DFT results

DFT-r2SCAN predicts that Te2O2SeS (No. 6) has a hole mass (harmonic mean over directions) of 0.860 m_e.
DFT-r2SCAN predicts that PbHg3SSe3 (No. 156) has a hole mass (harmonic mean over directions) of 0.335 m_e.
DFT-PBEsol predicts that Ca5MgTe5S (No. 8) has a hole mass (harmonic mean over directions) of 0.372 m_e.
DFT-r2SCAN gives Mg4SSeTe2 (C2/m) a hole mass (harmonic mean over directions) of 0.345 m_e.
DFT-PBEsol gives RbMgAgTe2 (No. 67) (remark: doubtful) a hole mass (harmonic mean over directions) of 0.631 m_e.
DFT-PBEsol gives tetragonal CsReO4 (No. 141) (remark: doubtful) a hole mass (harmonic mean over directions) of 3.518 m_e.
rVV10 gives C2H12B2N2 (No. 14) a hole mass (harmonic mean over directions) of 1.988 m_e.
rev-vdW-DF2 predicts that TeBr (No. 2) (in the unit cell of TeI) (remark: doubtful: it relaxed to a cell whose proportions differ from the given one's by over 8%) has a hole mass (harmonic mean over directions) of 2.107 m_e.
DFT-r2SCAN gives MgSc2SiO6 (No. 148) (remark: doubtful) a hole mass (harmonic mean over directions) of 1.113 m_e.
vdW-DF-C09 predicts that Al7P4As3 (R3m) has a hole mass (harmonic mean over directions) of 0.376 m_e.
LDA (VWN) gives SbOBr (No. 129) ((001) biaxial strain, ε = +4.5%) a hole mass (harmonic mean over directions) of 0.888 m_e.
DFT-PBEsol gives KPbBr3 (Pnma) a hole mass (harmonic mean over directions) of 1.846 m_e.
rev-vdW-DF2 gives beta-GaS (P63/mmc) (-0.75% uniaxial strain along [11-20]) a hole mass (harmonic mean over directions) of 0.384 m_e, an energy relative to the unstrained cell of 0.458 meV/atom and a uniaxial stress, positive in tension of -0.796 GPa.
MS2 gives MgIn2SnO6 (No. 164) a hole mass (harmonic mean over directions) of 0.703 m_e.
DFT-PBEsol gives Al4Se4TeS (Pmm2) (+3% biaxial strain in the (100) plane) (remark: doubtful) a hole mass (harmonic mean over directions) of 1.551 m_e.
DFT-r2SCAN predicts that GdOH (No. 166) ((0001) biaxial strain, ε = -1.5%) has a hole mass (harmonic mean over directions) of 0.865 m_e, a largest spin moment on one atom of 6.750 μB, an energy relative to the unstrained cell of 5.236 meV/atom and a mean in-plane stress, positive in tension of -4.026 GPa.
v2-sregTM predicts that Zn2ScPN4 (I-4) has a hole mass (harmonic mean over directions) of 1.425 m_e.
AK13 gives In3Al2Ga2Sb2As5 (No. 8) a hole mass (harmonic mean over directions) of 0.181 m_e.
rVV10 predicts that GeH3BCl5PPb (No. 11) (at 1 GPa) (remark: doubtful) has a hole mass (harmonic mean over directions) of 2.561 m_e.
DFT-PBEsol gives CaBiSe2Br (No. 12) a hole mass (harmonic mean over directions) of 1.677 m_e.
DFT-r2SCAN gives La2ScAlO6 (No. 187) a hole mass (harmonic mean over directions) of 1.523 m_e.
DFT-r2SCAN gives CsCdAlP2 (No. 12) (remark: doubtful) a hole mass (harmonic mean over directions) of 0.736 m_e.
DFT-r2SCAN predicts that In2O6BrCl (R3m) has a hole mass (harmonic mean over directions) of 2.145 m_e, a shear modulus (Hill average) of 7.50 GPa, a Young's modulus (Hill average) of 19.96 GPa, an elastic constant C11 of 42.35 GPa and an elastic constant C12 of 19.81 GPa.
DFT (LDA) gives LiAlSe2 (No. 122) (-1.6% axial strain in the [100] direction) a hole mass (harmonic mean over directions) of 0.531 m_e, an energy relative to the unstrained cell of 0.600 meV/atom and a uniaxial stress, positive in tension of -0.518 GPa.